Task: estimate the r2SCAN+rVV10 result for a vacuum-separated ZrO2 (001) slab containing 6 cation layers and constructed from the monoclinic structure (space group P21/c) (2x1 cell, bare film, Al-doped at 2 Zr sites with 1 O vacancy, cell area 54 Å², dopants in the 2nd cation layer) (remark: this method missed its lab check; the doped film is only metastable with the dopants in the middle).
Answer: ΔE_seg vs. mid-slab site (< 0 if segregation is favored) -0.414 eV per Al